Q: What does r2SCAN give for MnPd5Ge (P4/mmm)?
A: The bulk modulus is 158 GPa.

Q: What does r2SCAN give for trigonal AgGa₇Al₃ (No. 156)?
A: The ΔE_f is 0.1 eV per atom.

Task: estimate the r2SCAN result for cubic TiNiPdIn (No. 216).
Answer: bulk modulus 159 GPa

Task: estimate the r²SCAN shifted to the HSE06 gap + spin-orbit coupling result for orthorhombic K₂CdPb (No. 63).
Answer: refractive index extrapolated to infinite wavelength 3.81, high-frequency dielectric constant 14.5, refractive index at 589 nm 3.12, Δn(λ → ∞) 0.933, birefringence at a wavelength of 589 nm 1.301 and absorption threshold for vertical transitions at α = 1 μm⁻¹ 0.54 eV

Q: What does r²SCAN+U give for Fr2LiCr3F12 (R-3m)?
A: The saturation magnetization is 0.38 T.

Task: estimate the r²SCAN+rVV10 result for triclinic C₂₂H₂₈I₂N₄Ni (No. 2).
Answer: distance between the nearest hydrogen and carbon atoms 1.08 Å, distance between the nearest nitrogen and carbon atoms 1.35 Å, distance between the nearest nickel and carbon atoms 1.88 Å and distance between the nearest nickel and iodine atoms 2.48 Å

Q: What does HSE06 give for triclinic Co₃Ge₂Si (No. 1)?
A: The calculated E_gap is 0.0 eV.

Q: What does r2SCAN give for monoclinic Li₃Ca₂NpS₆ (No. 12)?
A: The E_hull is 40 meV atom⁻¹, the cohesion energy is 4.41 eV per atom, the volumetric mass density is 3.54 g/cm3 and the E_form (SOC) is -1.835 eV per atom.

Q: What does r2SCAN give for cubic Ca₃Cu₆Zn₂ (No. 229)?
A: The modulus of elasticity in shear is 28.5 GPa, the Young's modulus of elasticity is 74.9 GPa, the Poisson's coefficient ν is 0.31, the volumetric mass density is 5.49 g/cm3, the bulk modulus −V(∂P/∂V) is 66.9 GPa and the universal anisotropy factor A_U is 0.02.

Task: estimate the r2SCAN result for cubic Pr₃Cu₃Sb₄ (No. 220).
Answer: average volume per atom 24 Å³/atom

Task: estimate the r2SCAN result for tetragonal LaRh₂Al₂ (No. 139).
Answer: elastic stiffness constant C11 168 GPa, elastic stiffness constant C12 90.7 GPa, elastic stiffness constant C13 83.9 GPa, elastic stiffness constant C33 193 GPa, elastic stiffness constant C44 34.1 GPa and elastic stiffness constant C66 45.5 GPa

Task: estimate the r2SCAN result for rhombohedral Ba₂AgAu₆Ga (No. 166).
Answer: worst-axis resistivity scaling figure of merit ρ_0 × λ 39.9 ×10⁻¹⁶ Ω m²

Q: What does r2SCAN give for orthorhombic LaNiIn₄ (No. 51)?
A: The mean La Bader volume is 25.0 Å^3, the mean Ni Bader volume is 16.4 Å^3 and the mean In Bader volume is 24.4 Å^3.

Q: What does r2SCAN give for orthorhombic Cu₅Al₆ (No. 71)?
A: The elastic stiffness constant C44 is 65.6 GPa, the elastic stiffness constant C55 is 0.5 GPa and the elastic stiffness constant C66 is 73.5 GPa.

Task: estimate the r2SCAN result for cubic YMgCuZn (No. 216).
Answer: ħω_p 5.08 eV, rms electron group velocity at E_F 6.48 ×10⁵ m/s and λ × ρ_0 13.1 ×10⁻¹⁶ Ω m²

Q: What does r2SCAN give for rhombohedral Sc₂Pd₄CuSn (No. 166)?
A: The average Bader charge of Sc is 1.65 e, the average Bader charge of Pd is -0.87 e, the average Bader charge of Cu is -0.03 e and the average Bader charge of Sn is 0.20 e.

Q: What does r2SCAN give for tetragonal Co₅Ga₄Ge (No. 123)?
A: The absorption cross section per particle volume (C_abs/V) for a small sphere immersed in water, 400 to 700 nm is 18 μm²/μm³ and the absorption cross section per particle volume (C_abs/V) for a small sphere immersed in water, 700 to 1350 nm is 7.0 μm²/μm³.

Q: What does r2SCAN give for orthorhombic ordered BaMg₂.₅Zn₂.₅ (No. 47)?
A: The λ at the reflectance dip is 460 nm and the reflectance at the dip minimum is 64 %.

Task: estimate the HSE06 result for trigonal cobalt sulfate (No. 152).
Answer: calculated E_g^dir 5.20 eV

Task: estimate the r2SCAN result for cubic Fe₂CoGe (No. 216).
Answer: reflectance at 450 nm 49 %, reflectance at 550 nm 60 %, reflectance at 633 nm 61 % and reflectance at 650 nm 63 %

Q: What does r2SCAN give for monoclinic Zr₆C₂O₃N (No. 12)?
A: The elastic stiffness constant C46 is 30.5 GPa.

Q: What does r2SCAN give for orthorhombic Cr₅Fe (No. 65)?
A: The reflectance at 450 nm is 55 %, the reflectance at 550 nm is 57 %, the reflectance at 633 nm is 57 % and the reflectance at 650 nm is 57 %.

Task: estimate the r²SCAN+U result for cubic BaLa₃Mn₄O₁₂ (No. 229).
Answer: average Bader charge of Ba 1.56 e, average Bader charge of La 2.18 e, average Bader charge of Mn 1.85 e and average Bader charge of O -1.29 e

Q: What does r2SCAN give for hexagonal Ba₂Pt₇Zn₁₂ (No. 174)?
A: The mean Ba Bader volume is 23.9 Å^3, the mean Pt Bader volume is 23.3 Å^3 and the mean Zn Bader volume is 13.1 Å^3.